According to LDA, CuNi5 [P-6m2, #187] ((0001) plane strained biaxially by +1.5%) has a net moment of 0.45 μB/atom.